At the r2SCAN meta-GGA level, Ce2PaNp3P6 (C2/m) shows a volume magnetization μ0M of 0.001 T and a spin polarization at EF of -2 %.
According to r2SCAN + spin-orbit coupling, Ba3EuBr4F4 (P4mm) has a spin magnetization μ₀M of 0.28 T.
At the r2SCAN meta-GGA level, NbPdAuZn (P4mm) shows an interband ε2 at 3 eV of 14 and an interband ε2 at 5 eV of 9.6.
According to r2SCAN meta-GGA, α-PbO2-type magnesium hydride has an electric field gradient Vzz at Mg of -0.33 ×10²¹ V/m², an asymmetry parameter of the electric field gradient at Mg of 0.49, a Mg quadrupolar coupling constant CQ (absolute value) of 1.58 MHz, a highest nuclear quadrupole resonance frequency of magnesium of 0.454 MHz, an electric field gradient Vzz at H of -0.52 ×10²¹ V/m² and an asymmetry parameter of the electric field gradient at H of 0.71.
According to r2SCAN meta-GGA, La2Pd3Al9 (Cmcm) has an absorption cross section per unit volume of a small sphere in water from 400 to 700 nm of 11 μm²/μm³ and an absorption cross section per unit volume of a small sphere in water from 700 to 1350 nm of 3.3 μm²/μm³.
According to r2SCAN+U, Tutton's salt Cs2Fe(SO4)2·6H2O has a formation energy per atom of -1.45 eV atom⁻¹.
According to r2SCAN meta-GGA, SrHfO3 (Pnma) has a compression modulus of 167 GPa.
At the r2SCAN meta-GGA level, SrPdGe3 (I4mm) shows a mean Bader basin volume V_Bader of Sr of 18.7 Å^3, a mean Bader basin volume V_Bader of Pd of 21.9 Å^3 and a mean Bader basin volume V_Bader of Ge of 20.9 Å^3.
At the r2SCAN meta-GGA level, Ba2CuF7 (C2/c) shows a Cu quadrupolar coupling constant CQ (absolute value) of 156 MHz and a highest nuclear quadrupole resonance frequency of copper of 78.4 MHz.
At the r2SCAN+rVV10 shifted to the HSE06 gap level, W2Te3Se (P-6m2) shows a calculated energy difference ΔE (absorption onset minus band gap) of 0.82 eV, a photon energy hν at the 10 per micron onset of direct absorption of 1.75 eV, an α_direct at λ = 589 nm of 23 per μm and an ideal PCE at 0.5 μm absorber thickness (direct transitions only) of 9.1 %.
At the r2SCAN+rVV10 level, Eu3Bi2S4F4 (I4/mmm) shows an electric field gradient Vzz at Bi of -5.93 ×10²¹ V/m², an asymmetry parameter of the electric field gradient at Bi of 0.00, a Bi quadrupolar coupling constant CQ (absolute value) of 60.5 MHz, a highest nuclear quadrupole resonance frequency of bismuth of 10.1 MHz, an electric field gradient Vzz at F of 0.89 ×10²¹ V/m² and an asymmetry parameter of the electric field gradient at F of 0.60.
According to r2SCAN+rVV10, La4SbP2Se (P2/m) has an elastic constant C44 of 57.7 GPa, an elastic constant C55 of 57.8 GPa, an elastic constant C66 of 43.6 GPa, an elastic constant C15 of -21.5 GPa, an elastic constant C25 of 20.6 GPa and an elastic constant C35 of 0.1 GPa.
According to r2SCAN+rVV10, RbAcSnS4 (P21/m) has a splitting of the top two valence bands of 0.22 eV.
At the r2SCAN meta-GGA level, Cr5Ir (P4/mmm) shows a perceptual lightness L* of 80, an a* of -1, a CIELAB b* of 1 and a C* (CIELAB color) of 1.
According to r2SCAN+U shifted to the HSE06 gap, Ba3Fe3NbSi2O14 (P321) has a photon energy hν at the 1 per micron onset of direct absorption of 4.27 eV, a calculated energy difference ΔE (absorption onset minus band gap) of 0.25 eV, a photon energy hν at the 10 per micron onset of direct absorption of 4.56 eV, an α_direct at λ = 589 nm of 0.00 per μm and an ideal PCE at 0.5 μm absorber thickness (direct transitions only) of 0.0 %.
At the r2SCAN meta-GGA level, silver zinc phosphate (AgZnPO4) (P2_1/c) shows an effective electron mass along c* of 0.44 m0, an electron effective mass along [100] of 0.49 m0 and an electron effective mass along the b axis of 0.55 m0.